When tin incorporated on the silicon sublattice (SnSi) in beta-Si3N4 (charge -1, spin 1/2, about Cs symmetry, nucleus: N with 3 Si at 1.74 to 1.77 Å, 3.03 Å from the atom with the most spin) is calculated with DD-PBE0 on HSE06 geometries (remark: this charge is never the stable one), the isotropic ¹⁴N hyperfine coupling a is 3.71 MHz, the axial ¹⁴N hyperfine coupling b (A∥ = a + 2b) is 1.17 MHz, the quadrupole coupling eQVzz/h of ¹⁴N is -2.48 MHz and the net spin on the atom (in its Voronoi cell) is 0.047 electrons.
We ran DFT-HSE06 on a nitrogen-on-gallium antisite (NGa) in alpha-GaN (charge +1, spin 1/2, about C3v symmetry, nucleus: N with 1 N at 1.45 Å and 3 Ga at 2.04 to 2.14 Å, 1.45 Å from the atom with the most spin, mean of 3 alike) and found that its isotropic ¹⁴N hyperfine coupling a is 1.77 MHz, its axial ¹⁴N hyperfine coupling b (A∥ = a + 2b) is 3.29 MHz, its quadrupole coupling eQVzz/h of ¹⁴N is 5.40 MHz, its field-gradient asymmetry η is 0.26, its net spin on the atom (in its Voronoi cell) is 0.048 electrons and its net s spin on the atom (in its PAW sphere) is 0.001 electrons.
When germanium incorporated on the nitrogen sublattice (GeN) in wurtzite AlN in P63mc, #186 (charge +2, spin 3/2, about C3v symmetry, nucleus: N with 4 Al at 1.86 to 1.90 Å, 2.96 Å from the atom with the most spin, mean of 3 alike) is calculated with DD-PBE0 on HSE06 geometries, the isotropic ¹⁴N hyperfine coupling a is 5.76 MHz, the axial ¹⁴N hyperfine coupling b (A∥ = a + 2b) is 1.77 MHz, the quadrupole coupling eQVzz/h of ¹⁴N is -0.26 MHz and the net spin on the atom (in its Voronoi cell) is 0.102 electrons.
When a defect pair of fluorine incorporated on the oxygen sublattice and a vacancy on the silicon sublattice (FO–VSi) in Si2N2O in Cmc21, #36 (charge -2, spin 1/2, about C1 symmetry, nucleus: N with 2 Si at 1.62 Å, 3.11 Å from the atom with the most spin) is calculated with DFT-HSE06, the isotropic ¹⁴N hyperfine coupling a is 8.23 MHz, the axial ¹⁴N hyperfine coupling b (A∥ = a + 2b) is 1.61 MHz, the net spin on the atom (in its Voronoi cell) is 0.031 electrons, the net s spin on the atom (in its PAW sphere) is 0.003 electrons and the net p spin on the atom (in its PAW sphere) is 0.021 electrons.